Simulation summary

PET-OMat-S (machine-learned potential) gives Fe2CoNi in Cmcm a G_VRH of 60.49 GPa, a Hill-averaged Young's modulus of 163.1 GPa, a Poisson's ratio (Voigt–Reuss–Hill average) of 0.348, a polycrystalline longitudinal elastic wave velocity v_l of 5.589 km/s, a polycrystalline transverse sound velocity of 2.696 km/s and an elastic Debye temperature θ_D of 400.4 K.
DFT-PBE predicts that Ag1 Tl1 in No. 221 has a G_VRH of 3.25 GPa, a Hill-averaged Young's modulus of 9.51 GPa and a Poisson's ratio (Voigt–Reuss–Hill average) of 0.461.
PET-OMAD-S (machine-learned potential) predicts that Nb1 Ta2 Te6 in No. 8 has a G_VRH of 26.81 GPa, a Hill-averaged Young's modulus of 66.67 GPa, a Poisson's ratio (Voigt–Reuss–Hill average) of 0.243, a polycrystalline longitudinal elastic wave velocity v_l of 2.989 km/s, a polycrystalline transverse sound velocity of 1.741 km/s and an elastic Debye temperature θ_D of 195.4 K.
MACE-MPA-0 (machine-learned potential) gives Ba2 Mg1 in No. 140 a G_VRH of 4.28 GPa, a Hill-averaged Young's modulus of 11.19 GPa, an elastic tensor component C11 of 15.00 GPa, an elastic tensor component C12 of 8.57 GPa, an elastic tensor component C13 of 7.51 GPa and an elastic tensor component C33 of 11.54 GPa.
MACE-MPA-0 (machine-learned potential) predicts that ThCo2As2 in P4/nmm has a G_VRH of 61.20 GPa, a Hill-averaged Young's modulus of 161.8 GPa, an elastic tensor component C11 of 234.3 GPa, an elastic tensor component C12 of 91.31 GPa, an elastic tensor component C13 of 119.5 GPa and an elastic tensor component C33 of 233.8 GPa.
r2SCAN+D3(BJ) gives I1 O1 Y1 in No. 129 a G_VRH of 23.72 GPa, a Hill-averaged Young's modulus of 58.28 GPa, an elastic tensor component C11 of 137.7 GPa, an elastic tensor component C12 of 27.91 GPa, an elastic tensor component C13 of 11.67 GPa and an elastic tensor component C33 of 29.92 GPa.
Stillinger-Weber (force field) gives Cd1 S2 Se2 Zn3 in No. 6 a G_VRH of 36.91 GPa, a Hill-averaged Young's modulus of 95.90 GPa, a max. Γ phonon freq. (computed cell) of 436.1 1/cm, a ΔE_mix vs. R3m Zn2SSe and R3m Cd2SSe of 19.57 meV atom⁻¹, a Poisson's ratio (Voigt–Reuss–Hill average) of 0.299 and a polycrystalline longitudinal elastic wave velocity v_l of 5.130 km/s.
PET-OMat-S (machine-learned potential) gives cubic diamond (C) a G_VRH of 493.2 GPa, a Hill-averaged Young's modulus of 1066 GPa, an elastic tensor component C11 of 1000 GPa, an elastic tensor component C12 of 136.3 GPa, an elastic tensor component C44 of 538.8 GPa and a Poisson's ratio (Voigt–Reuss–Hill average) of 0.081. Experiment gives C (Fd-3m) a shear modulus of 540 GPa (diamond, 298 K, polycrystalline average), a Young's modulus of 1140 GPa (diamond, approximate), a C11 of 1079 GPa (diamond, single crystal, 298 K), a C12 of 124 GPa (diamond, single crystal, 298 K), a C44 of 576 GPa (diamond, 300 K) and a Poisson's ratio of 0.07 (diamond, CVD).
DFT-PBEsol gives Ba4 Br1 Cl1 F4 I2 in No. 107 a G_VRH of 15.30 GPa, a Hill-averaged Young's modulus of 39.25 GPa, a max. Γ phonon freq. (computed cell) of 296.1 1/cm, a ΔE_mix vs. P4mm Ba2F2BrI and P4mm Ba2F2ClI of 1.101 meV atom⁻¹, a Poisson's ratio (Voigt–Reuss–Hill average) of 0.282 and a polycrystalline longitudinal elastic wave velocity v_l of 3.110 km/s.
DFT-PBEsol predicts that Mo1 Si6 W2 in No. 69 has a G_VRH of 198.4 GPa and a Hill-averaged Young's modulus of 462.8 GPa.
PET-OMAD-S (machine-learned potential) gives AlIn5P3As3 in Cm a G_VRH of 28.57 GPa, a Hill-averaged Young's modulus of 74.16 GPa, a max. Γ phonon freq. (computed cell) of 390.1 1/cm and a ΔE_mix vs. Cm Al2PAs and Cm In2PAs of 4.120 meV atom⁻¹.
PET-OMat-S (machine-learned potential) gives marcasite-type RuP2 a G_VRH of 135.0 GPa, a Hill-averaged Young's modulus of 327.2 GPa, a Poisson's ratio (Voigt–Reuss–Hill average) of 0.212, a polycrystalline longitudinal elastic wave velocity v_l of 7.763 km/s, a polycrystalline transverse sound velocity of 4.693 km/s and an elastic Debye temperature θ_D of 630.2 K.